Simulation summary

According to r2SCAN+rVV10, ordered Mg0.5Cd0.5O (10-14) in R-3m, rhombohedral has an E_vac − E_VBM of 5.16 eV. According to r2SCAN meta-GGA, Fe-langasite Sr3Fe3TaSi2O14 (10-10) has an E_vac − E_VBM of 5.88 eV. At the r2SCAN meta-GGA level, Sr2Bi3 (110) in Pnna, orthorhombic shows an E_vac − E_VBM of 3.68 eV. According to r2SCAN meta-GGA, the (101) surface of NdAsTe in Pnma (remark: 4f levels left out) has an E_vac − E_VBM of 4.21 eV. At the r2SCAN meta-GGA level, Na2ZnSiS4 (100) in I-4, tetragonal shows an E_vac − E_VBM of 6.28 eV. According to r2SCAN meta-GGA, BaCu2SnS4 (010) in I222, orthorhombic has an E_vac − E_VBM of 5.38 eV. According to r2SCAN meta-GGA, CsTl3Se2 (001) in C2/m, monoclinic has an E_vac − E_VBM of 3.90 eV. At the r2SCAN+D4 level, SbAsSe3 (001) in Pnma, orthorhombic shows an E_vac − E_VBM of 5.30 eV.